Computed values

an intermediate of the gas-phase reaction Hf(CH3O)3Cp + SiH(OSiH3)3 → HfH(CH3O)2Cp + Si(OCH3)(OSiH3)3, singlet, with both the old and the new bonds; second reactant: a molecular model of a hydride; surface modeled: silica
functional: PW6B95-D3(BJ)//ωB97X-D3(BJ)
remark: not checked against measurements
enthalpy at 298 K relative to the separated reactants: -21.4 kJ/mol

a single Si adatom on monolayer MoSe2
functional: GGA-PBEsol
remark: not checked against measurements; functionals disagree on its spin
adsorption energy from the free atom (negative if bound): -1.582 eV

N2 O1 Si2 in Cmc21, substitutional aluminum on the silicon site paired with substitutional aluminum on the silicon site, charge -1, spin 1/2, about C1 symmetry, nucleus: Si with 1 O at 1.63 Å and 3 N at 1.71 to 1.73 Å, 4.33 Å from the atom with the most spin
functional: HSE
remark: the isotropic part lacks core polarization
isotropic ²⁹Si hyperfine coupling a: -4.24 MHz
axial ²⁹Si hyperfine coupling b (A∥ = a + 2b): -0.63 MHz

Mg-substituted polar orthorhombic Hf0.5Zr0.5O2 with Mg on 3.12% of cation sites, having compensating vacancies on 1.56% and uncompensated vacancies on 1.56% of its O sites, stress-free, one quasi-random Zr16Hf15MgO62 cell, uniform polarization reversal through the tetragonal structure
functional: r²SCAN+rVV10
mean travel of the anions relative to the cations: 0.545 Å
effective charge of an anion over its travel: -1.97 e

amorphous In-Ga-Zn oxide (In:Ga:Zn = 3:2:1), O atom (bonded to 2 In and 1 Ga; 3.14 Å from the defect) at interstitial H (charge -1; as a hydroxyl; nearest metals Ga at 2.6 Å, In at 2.7 Å, In at 2.8 Å, In at 3.0 Å and In at 3.4 Å)
functional: r²SCAN
remark: not checked against measurements; a learned potential made the glass; it may ionize in a larger cell; metals trap two of the electrons, and in HSE06 such forms are almost never as stable as charge +1; without the cell's charged background, about 0.2 eV higher per unit of positive charge; with the core hole its sign may differ
initial-state O 1s binding-energy shift (relative to its element's mean in the defect-free film): -0.19 eV
initial-state O 1s binding-energy shift (relative to the same atom without the defect): -0.21 eV

reaction Rh(EtCp)(chd)* → Rh(cyclo[CH2CHCHCHCHCH])(EtCp)* + H* on Rh(211) precovered with 7.9 O per nm², 1.78 nm² cell, chd: 1,3-cyclohexadiene
functional: harmonic transition-state theory on r²SCAN+rVV10//rev-vdW-DF2
remark: the same calculation in rev-vdW-DF2 missed its lab check on clean surfaces' barriers; the layer rearranges into a higher form than its reference, and a lower one may exist; an adsorbate's ring lies on the surface, and has nearly left its metal; the slab's lower magnetic state isn't used; may be too fast, as any rise to the separated fragments isn't counted
log10 of the forward rate constant in s⁻¹ (200 °C): 2.4
log10 of the forward rate constant in s⁻¹ (300 °C): 4.3
log10 of the forward rate constant in s⁻¹ (400 °C): 5.6

rock-salt MgO, substitutional mercury on the magnesium site, charge +2, spin 1, about Oh symmetry, nucleus: Mg with 6 O at 2.05 to 2.16 Å, 3.05 Å from the atom with the most spin, mean of 12 alike
functional: DD-PBE0 on HSE06 geometries
remark: the sign means little, as η is near 1
quadrupole coupling eQVzz/h of ²⁵Mg: 2.43 MHz

rhombohedral Sb2Te3 in R-3m, Be on Sb's site
functional: DD-RSH-CAM + a hydrogenic model with r²SCAN's band mass
remark: an unsure finite-size correction; spin-orbit coupling matters here, and is left out; this method missed its lab check
transition level above valence band (0/-1): 0.00 eV
transition level below conduction band (0/-1): 0.28 eV

H3PO4-induced scission of the Si–O linkage of Si(OH)3-OH in the aqueous phase, 4 further explicit waters, etchant at 1 mol/L, associative path
functional: ωB97M-V/C-PCM//B3LYP-D4
remark: this method missed its lab check
Gibbs energy barrier at 25 °C (largest rise from the reactants or any minimum reached first): 67.5 kJ/mol
log10 of the Eyring rate per bond in s⁻¹ (25 °C, 1 mol/L of etchant): 1.0

HfZrO4 in Pc, F on O's site next to Sc on Hf's site, polar orthorhombic phase, Hf and Zr in alternate (001) planes, charge +1, spin 1/2, on the O site with 2 Hf and 1 Zr at a mean 2.11 Å, about C1 symmetry, nucleus: O with 2 Zr at 2.03 to 2.27 Å and 1 Hf at 2.12 Å, 2.56 Å from the atom with the most spin
functional: HSE
remark: a lower, rearranged state exists
isotropic ¹⁷O hyperfine coupling a: -14.9 MHz
axial ¹⁷O hyperfine coupling b (A∥ = a + 2b): -16.7 MHz
quadrupole coupling eQVzz/h of ¹⁷O: 2.09 MHz
field-gradient asymmetry η: 0.83
net spin on the atom (in its Voronoi cell): 0.096 electrons
net s spin on the atom (in its PAW sphere): 0.003 electrons

In-Ga-Zn oxide (amorphous, 2:1:3 metal atomic ratio), O atom (bonded to 1 In, 1 Ga and 1 Zn; to 2 In, 1 Ga and 1 Zn without the defect; 2.39 Å from the defect) at an O vacancy (charge +2; the missing O was bonded to 2 In and 1 Zn; nearest metals Zn at 2.3 Å, In at 2.3 Å, In at 2.8 Å, In at 3.1 Å and In at 3.2 Å)
functional: HSE06 on r²SCAN geometries
remark: such values missed their lab check; a learned potential made the glass
quadrupole coupling C_Q of ¹⁷O: 4.95 MHz

TS2 for Ga–N bond cleavage in Ga(OH)2(H2O)-NHGa(OH)2(H2O) (GaN cluster model) by aqueous HF2⁻, 3 further explicit waters, etchant at 1 mol/L, a path on which the metal first binds the new group; at this point: Ga-F forms and 2 H transfers
functional: B3LYP-D4/C-PCM
magnitude of the imaginary frequency: 55 cm-1
Ga-F distance (forming bond): 2.976 Å

polar orthorhombic (Pca21) Hf0.5Zr0.5O2 with Sc on 6.25% of the cation sites and H on 3.12% of the anion sites, stress-free, one quasi-random Hf15Zr15Sc2O62H2 cell, uniform polarization reversal with the polar and spacer layers swapping roles
functional: r²SCAN+rVV10
remark: another path to the same state is lower
volume per cation site (at the transition state): 35.74 Å³
theoretical band gap (at the transition state): 4.8 eV

a-GaZnO (Ga:Zn = 1:1), Zn atom (bonded to 4 O at 1.88 to 2.06 Å), defect-free, quenched sample 8
functional: r²SCAN with semicore states
remark: such values missed their lab check; a learned potential made the glass; the sign means little, as η is near 1
quadrupole coupling C_Q of ⁶⁷Zn: 28.7 MHz

gaseous Te(SMe)2, name: bis(methanethiolato)tellurium
functional: binary-encounter-Bethe (BEB) theory on G0W0 levels//ωB97X-D3(BJ)
remark: not checked against measurements
electron-impact ionization rate coefficient (Maxwellian electrons, kT = 2 eV): 1.3e-15 m³/s
electron-impact ionization rate coefficient (Maxwellian electrons, kT = 3 eV): 7.9e-15 m³/s
electron-impact ionization rate coefficient (Maxwellian electrons, kT = 5 eV): 4.1e-14 m³/s
electron-impact ionization rate coefficient (Maxwellian electrons, kT = 10 eV): 1.8e-13 m³/s

SiH3/RhSi(011) (MnP-type, b < a < c setting, Si-terminated) with 20.2 Rh/nm² preadsorbed, 1.58 nm² cell
functional: rev-vdW-DF2
shortest bond from adsorbate Si to surface Rh: 2.31 Å
shortest bond from adsorbate H to surface Rh: 1.66 Å
longest Si-H bond length within the adsorbate: 1.83 Å